Calculated properties

compound	system	functional	remark	result
α-cristobalite SiO2(101) with 4.9 single silanols per nm²	etch step (*O)2SiF2 + H(g) → (*O)SiHF2 + *O• (H• breaking the Si-O back bond, from the Si side; once the site has reacted with 1 HF), 1.63 nm² cell	transition-state theory on RPBE//r2SCAN+rVV10	r2SCAN+rVV10 missed its lab check on barriers; semilocal DFT tends to lower or remove radicals' barriers	common logarithm of the reaction frequency per free site in s⁻¹ at 25 °C, gas supplied at 1 Torr -29.3; common logarithm of the reaction frequency per free site in s⁻¹ at 250 °C, gas supplied at 1 Torr -14.5; common logarithm of the reaction frequency per free site in s⁻¹ at 600 °C, gas supplied at 1 Torr -6.6
Si(110), with one F on each top Si atom	etch step (*Si)(*SiF)SiF2 + HF(g) → (*Si)SiF3 + *SiHF (HF breaking the Si-Si chain bond; once the site has reacted with 1 F2), 1.25 nm² cell	transition-state theory on HSE06-D3(BJ)//r2SCAN+rVV10	r2SCAN+rVV10 missed its lab check on barriers	decadic logarithm of the barrier-crossing frequency per vacant site in s⁻¹ from the gas at 1 Torr and 25 °C -21.1; decadic logarithm of the barrier-crossing frequency per vacant site in s⁻¹ from the gas at 1 Torr and 250 °C -11.0; decadic logarithm of the barrier-crossing frequency per vacant site in s⁻¹ from the gas at 1 Torr and 600 °C -5.5; common logarithm of the rate coefficient in s⁻¹ for crossing the barrier from the adsorbed state at 25 °C -14.6; common logarithm of the rate coefficient in s⁻¹ for crossing the barrier from the adsorbed state at 250 °C -3.3
otherwise H-covered Si(001)-2×1	reaction SiCl4(g) → SiCl3* + Cl* (dissociative adsorption) at neighbouring atoms of two dimers in one row (bare Ge and bare Ge), 2.36 nm² cell	transition-state theory on rev-vdW-DF2//r2SCAN+rVV10	r2SCAN+rVV10 missed its lab check on barriers; a barrierless path may exist	log10 of the number of barrier crossings per second per free site from the gas at 1 Torr, 400 °C 2.2; log10 of the number of barrier crossings per second per free site from the gas at 1 Torr, 600 °C 2.2; log10 of the number of barrier crossings per second per free site from the gas at 1 Torr, 800 °C 2.2; log10 of the number of barrier crossings per second per free site from the gas at 1 Torr, 1000 °C 2.2; log10 of the rate coefficient in s⁻¹ for crossing the barrier out of the adsorbed state at 400 °C 10.5; log10 of the rate coefficient in s⁻¹ for crossing the barrier out of the adsorbed state at 600 °C 10.9
H-passivated Si(001)-2×1, except at the reaction site, with a single C atom in the closest non-bonded top-layer site of the same type	reaction Ge2H6(g) → GeH3* + GeH3* (dissociative adsorption) at the two atoms of one dimer (bare Si and bare Si), 2.36 nm² slab cell	transition-state theory on r2SCAN+rVV10	this method missed its lab check on barriers; a lower path may exist	log10 of the number of barrier crossings per second per free site from the gas at 1 Torr, 400 °C 1.3; log10 of the number of barrier crossings per second per free site from the gas at 1 Torr, 600 °C 1.4; log10 of the number of barrier crossings per second per free site from the gas at 1 Torr, 800 °C 1.6; log10 of the number of barrier crossings per second per free site from the gas at 1 Torr, 1000 °C 1.7; log10 of the rate coefficient in s⁻¹ for crossing the barrier out of the adsorbed state at 400 °C 9.3; log10 of the rate coefficient in s⁻¹ for crossing the barrier out of the adsorbed state at 600 °C 10.1